Calculated properties

A (211) slab of Th2Ge [I4/mcm] was studied in r2SCAN, where its surface energy σ equals 1.33 J m-2.